Calculated properties

DFT-PBEsol run on HfNbNi6 in P-6m2, in the HfZrNi6 lattice finished: density of states within about 0.2 eV of the Fermi level = 0.585 states/eV per atom
WC run on TaNbN2 in P-6m2, +2.4% uniaxial strain parallel to [1-100] finished: density of states within about 0.2 eV of the Fermi level = 0.077 states/eV per atom, energy relative to the unstrained cell = 10.36 meV/atom, uniaxial stress, positive in tension = 12.80 GPa
GFN1-xTB (tight binding) run on NbMoS2Se2 in P3m1 finished: density of states within about 0.2 eV of the Fermi level = 0.783 states/eV per atom
DFT-PBEsol run on Fe2PtPd in Pmmm finished: density of states within about 0.2 eV of the Fermi level = 0.647 states/eV per atom, mean Fermi velocity = 4.432 10⁵ m/s, spin polarisation near the Fermi level = -45.39 %, largest spin moment on one atom = 2.871 μB
DFT-PBE run on KSrFe4As4 in C2/m finished: density of states within about 0.2 eV of the Fermi level = 0.882 states/eV per atom
DFT (LDA) run on rock-salt ScAs in Fm-3m finished: density of states within about 0.2 eV of the Fermi level = 0.140 states/eV per atom
LAK run on Pt4GeV in P-6m2 (remark: doubtful: the average over energy may be far from the value at the Fermi level itself, and can even change the other way) finished: density of states within about 0.2 eV of the Fermi level = 0.777 states/eV per atom
DFT-r2SCAN run on Ti3Pt in Pm-3n, -1.5% uniaxial strain along [111] finished: density of states within about 0.2 eV of the Fermi level = 1.152 states/eV per atom
SCAN run on Sr2HfNbO6 in P4/mmm finished: density of states within about 0.2 eV of the Fermi level = 0.217 states/eV per atom
DFT-r2SCAN run on SrCdVO4 in I4mm finished: density of states within about 0.2 eV of the Fermi level = 0.272 states/eV per atom, spin polarisation near the Fermi level = 98.83 %, largest spin moment on one atom = 0.796 μB
DFT-PBEsol run on Sr2ZrNbO6 in P4/mmm (remark: doubtful) finished: density of states within about 0.2 eV of the Fermi level = 0.213 states/eV per atom
WC run on CoCu in P-6m2 finished: density of states within about 0.2 eV of the Fermi level = 1.023 states/eV per atom, mean Fermi velocity = 3.178 10⁵ m/s, spin polarisation near the Fermi level = -65.84 %, largest spin moment on one atom = 1.633 μB
DFT (LDA) run on InCuAu2Sn2 in Immm finished: density of states within about 0.2 eV of the Fermi level = 0.372 states/eV per atom
DFT (LDA) run on TcO3 in Pm-3m (remark: doubtful) finished: density of states within about 0.2 eV of the Fermi level = 0.241 states/eV per atom
DFT-PBE run on Ga2CO in P3m1, -1.5% uniaxial strain parallel to [11-20] finished: density of states within about 0.2 eV of the Fermi level = 0.117 states/eV per atom
DFT-r2SCAN run on V3MoO6 in R3 (remark: doubtful) finished: density of states within about 0.2 eV of the Fermi level = 0.479 states/eV per atom, spin polarisation near the Fermi level = 96.84 %, largest spin moment on one atom = 1.899 μB